Simulation summary

r2SCAN predicts that As on Ge's site in rutile GeO2 (space group P42/mnm) has a number of singly occupied orbitals in the +1 charge state of 0.0 and a number of singly occupied orbitals in the 0 charge state of 1.